NbTaCS (space group Imm2), (010) surface plane, 6.3-Å-thick slab | PBEsol | average nearest-neighbor distance ⟨d$_{NN}$⟩: 2.219 angstrom | vertical distance between the film's topmost and bottommost nuclei: 5.175 angstrom | minimum atomic pair distance r$_{min}$: 2.103 angstrom
Cs$_2$O (space group R$\bar{3}$m), (11$\bar{2}$0) surface plane, 4.3-Å-thick slab | PBE | average nearest-neighbor distance ⟨d$_{NN}$⟩: 2.657 angstrom | vertical distance between the film's topmost and bottommost nuclei: 2.705 angstrom | minimum atomic pair distance r$_{min}$: 2.657 angstrom
In$_2$CS (space group R3m), (11$\bar{2}$0) surface plane, 7.7-Å-thick slab | PBE | average nearest-neighbor distance ⟨d$_{NN}$⟩: 2.263 angstrom | vertical distance between the film's topmost and bottommost nuclei: 6.101 angstrom | minimum atomic pair distance r$_{min}$: 2.133 angstrom
LiInS2 (space group R3m), (11-20) surface, 3.8 Å film | PBEsol | average nearest-neighbor distance ⟨d$_{NN}$⟩: 2.442 angstrom | vertical distance between the film's topmost and bottommost nuclei: 2.413 angstrom | minimum atomic pair distance r$_{min}$: 2.429 angstrom
Ca$_3$SrO$_4$ (space group R$\bar{3}$m), (11$\bar{2}$0) surface plane, 3.4-Å-thick slab | PBEsol | average nearest-neighbor distance ⟨d$_{NN}$⟩: 2.159 angstrom | vertical distance between the film's topmost and bottommost nuclei: 1.805 angstrom | minimum atomic pair distance r$_{min}$: 2.140 angstrom
tungstenite (WS$_2$) (space group P6$_3$/mmc), 2D sheet, 2L | rev-vdW-DF2 | average nearest-neighbor distance ⟨d$_{NN}$⟩: 2.417 angstrom | out-of-plane distance between the outermost atoms: 9.385 angstrom | avg. interlayer spacing: 6.229 angstrom
Ga$_2$Y, thin (11$\bar{2}$0)-oriented layer, approx. thickness 8 Å, Li instead of the outermost Ga | PBE | average nearest-neighbor distance ⟨d$_{NN}$⟩: 2.727 angstrom | out-of-plane distance between the outermost atoms: 7.365 angstrom | minimum distance d$_{min}$ from a substitution site to any atom in the rest of the slab: 2.703 angstrom
TaN (space group P$\bar{6}$2m), (10$\bar{1}$0) surface plane, 16.6-Å-thick slab | PBE | average nearest-neighbor distance ⟨d$_{NN}$⟩: 2.090 angstrom | vertical distance between the film's topmost and bottommost nuclei: 14.72 angstrom | minimum atomic pair distance r$_{min}$: 2.047 angstrom
VYO$_4$ (space group I4$_1$/amd), (110) surface plane, 7.5-Å-thick slab | PBEsol | average nearest-neighbor distance ⟨d$_{NN}$⟩: 1.801 angstrom | vertical distance between the film's topmost and bottommost nuclei: 6.951 angstrom | minimum atomic pair distance r$_{min}$: 1.697 angstrom
AlIn$_4$N$_2$Sb$_3$ (space group R3m), (11$\bar{2}$0) surface plane, 8.3-Å-thick slab | PBE | average nearest-neighbor distance ⟨d$_{NN}$⟩: 2.392 angstrom | vertical distance between the film's topmost and bottommost nuclei: 7.802 angstrom | minimum atomic pair distance r$_{min}$: 2.117 angstrom
Al2Cu (space group P2/m), (001) surface, 6.5 Å film | PBEsol | average nearest-neighbor distance ⟨d$_{NN}$⟩: 2.632 angstrom | vertical distance between the film's topmost and bottommost nuclei: 4.718 angstrom | minimum atomic pair distance r$_{min}$: 2.552 angstrom
GaAgO$_2$ (space group P3m1), (11$\bar{2}$0) surface plane, 6.2-Å-thick slab | LDA | average nearest-neighbor distance ⟨d$_{NN}$⟩: 1.915 angstrom | vertical distance between the film's topmost and bottommost nuclei: 4.968 angstrom | minimum atomic pair distance r$_{min}$: 1.764 angstrom